When Pt3As2Se9 [P31m] is calculated with r2SCAN+D4, the shear modulus is 19 GPa and the Young's modulus is 47 GPa.